Simulation summary

crystal & system & method & remark & result \\
\hline
ferroelectric Pca2_1 ZrO2(001) film sandwiched between Ti-terminated TiN(111) electrodes under short-circuit conditions & 8 cation planes thick, rock-salt TiN strained to fit the film, abrupt single-domain model, polarization counted from cubic fluorite, with 1/2 O removed and 1/2 F added for each outermost cation at its top interface, polarized away from the top interface, at the interface that the polarization points away from & r2SCAN+rVV10 & not checked against measurements & areal density of contacts from the film's O to the electrode's Ti 11.3 per nm²; shortest length of contacts from the film's O to the electrode's Ti 2.01 Å; mean length of contacts from the film's O to the electrode's Ti 2.09 Å; areal density of contacts from the film's F to the electrode's Ti 7.5 per nm²; shortest length of contacts from the film's F to the electrode's Ti 2.03 Å; mean length of contacts from the film's F to the electrode's Ti 2.24 Å \\
ferroelectric Pca2_1 Hf0.5Zr0.5O2(001) film sandwiched between N-terminated TiN(111) electrodes under short-circuit conditions & 8 cation planes thick, ordered alloy, rock-salt TiN strained to fit the film, abrupt single-domain model, polarization counted from cubic fluorite, with 1 O removed for each outermost cation at its top interface, polarized toward the top interface, at the interface that the polarization points away from & r2SCAN+rVV10 & not checked against measurements; an electrode reconstructed & areal density of contacts from the film's O to the electrode's Ti 8.8 per nm²; shortest length of contacts from the film's O to the electrode's Ti 1.94 Å; mean length of contacts from the film's O to the electrode's Ti 2.19 Å; areal density of contacts from the film's Hf to the electrode's Ti 5.0 per nm²; shortest length of contacts from the film's Hf to the electrode's Ti 3.23 Å; mean length of contacts from the film's Hf to the electrode's Ti 3.51 Å \\